First-principles data

Q: What does r2SCAN+rVV10 give for C4H10Al3FNO13P3 (space group P-1)?
A: The electrons per atom (filled shells, F 2p) is 5.7 and the band centre from the valence band top (filled shells, F 2p) is -3.86 eV.